DFT results

Calculations on a neutral Ba vacancy defect (Vac_{Ba}) in Ba₁₃Au₁₄As₁₄ [P3̄] with DFT-r2SCAN yield a M_tot(with vacancy) − M_tot(pristine) of 0.00 Bohr magnetons.